Calculated properties

[HSE06] AlZn [P4/mmm], (110) face, thickness t = 7.9 Å (remark: doubtful: it includes the strain energy of another functional's geometry): surface energy per unit area = 0.9 J/m²
[PBEsol] Mo2Ti [I4/mmm], (110) face, thickness t = 4.4 Å: surface energy per unit area = 2.8 J/m²
[HISS] Zn4AgSr5 [P4/mmm], (101) face, thickness t = 3.7 Å (remark: doubtful: it includes the strain energy of another functional's geometry): surface energy per unit area = 0.7 J/m²
[r2SCAN+SOC] Sn3Pd2PtY3 [P-62m], (10-10) face, thickness t = 19.3 Å (remark: doubtful: it includes the strain energy of another functional's geometry): surface energy per unit area = 1.3 J/m²